cubic gallium(III) phosphide, silicon-on-gallium substitution adjacent to an oxygen-on-phosphorus substitution (SiGa–OP), charge -1, spin 1/2, about C1 symmetry, nucleus: Ga with 3 P at 2.42 to 2.57 Å and 1 Ga at 2.81 Å, with the most spin
functional: HSE06
remark: this charge is never the stable one; the isotropic part lacks core polarization
⁶⁹Ga principal hyperfine coupling constant (smallest in magnitude): 2460 MHz
⁶⁹Ga principal hyperfine coupling constant (second largest in magnitude): 2472 MHz
largest-magnitude principal value of the ⁶⁹Ga hyperfine tensor: 2514 MHz

zinc-blende GaAs (F-43m), Au on Ga's site, charge +1, spin 3/2, about C3v symmetry, nucleus: Ga with 4 As at 2.45 to 2.46 Å, 4.03 Å from the atom with the most spin, mean of 6 alike
functional: HSE06
remark: the ground state is unsure; the isotropic part lacks core polarization
⁶⁹Ga principal hyperfine coupling constant (smallest in magnitude): -8.57 MHz
⁶⁹Ga principal hyperfine coupling constant (second largest in magnitude): -14.2 MHz
largest-magnitude principal value of the ⁶⁹Ga hyperfine tensor: -14.6 MHz

wurtzite aluminum nitride, gallium-on-aluminum substitution adjacent to a carbon-on-nitrogen substitution (GaAl–CN), charge 0, spin 1/2, about C1 symmetry, nucleus: Ga with 1 C at 1.93 Å and 3 N at 1.95 to 1.96 Å, part of the defect, 1.93 Å from the atom with the most spin
functional: HSE06
remark: the isotropic part lacks core polarization
⁶⁹Ga principal hyperfine coupling constant (smallest in magnitude): -96.9 MHz
⁶⁹Ga principal hyperfine coupling constant (second largest in magnitude): -102 MHz
largest-magnitude principal value of the ⁶⁹Ga hyperfine tensor: -104 MHz

wurtzite gallium(III) nitride, platinum-on-gallium substitution (PtGa), charge +1, spin 1, about Cs symmetry, nucleus: Ga with 4 N at 1.93 to 1.96 Å, 3.18 Å from the atom with the most spin, mean of 2 alike
functional: HSE06
remark: the ground state is unsure; the isotropic part lacks core polarization
⁶⁹Ga principal hyperfine coupling constant (smallest in magnitude): -2.76 MHz
⁶⁹Ga principal hyperfine coupling constant (second largest in magnitude): -4.81 MHz
largest-magnitude principal value of the ⁶⁹Ga hyperfine tensor: -6.99 MHz

ordered Hf₀.₅Zr₀.₅O₂ (Pc, #7), yttrium-on-hafnium substitution adjacent to a gallium-on-hafnium substitution (YHf–GaHf), polar orthorhombic phase, Hf and Zr in alternate (001) planes, charge -1, spin 1/2, about C1 symmetry, nucleus: Ga with 6 O at 1.95 to 2.10 Å, part of the defect, 1.95 Å from the atom with the most spin
functional: HSE06
remark: a lower, rearranged state exists; the isotropic part lacks core polarization
⁶⁹Ga principal hyperfine coupling constant (smallest in magnitude): -108 MHz
⁶⁹Ga principal hyperfine coupling constant (second largest in magnitude): -110 MHz
largest-magnitude principal value of the ⁶⁹Ga hyperfine tensor: -113 MHz

monoclinic gallia, lithium-on-gallium substitution adjacent to an indium-on-gallium substitution (LiGa–InGa), charge -1, spin 1/2, on the Ga site with 4 O at a mean 1.84 Å and the Ga site with 6 O at a mean 2.00 Å, about C1 symmetry, nucleus: Ga with 6 O at 1.92 to 2.07 Å, 1.98 Å from the atom with the most spin
functional: HSE06
remark: the isotropic part lacks core polarization
⁶⁹Ga principal hyperfine coupling constant (smallest in magnitude): -70.4 MHz
⁶⁹Ga principal hyperfine coupling constant (second largest in magnitude): -70.7 MHz
largest-magnitude principal value of the ⁶⁹Ga hyperfine tensor: -72.8 MHz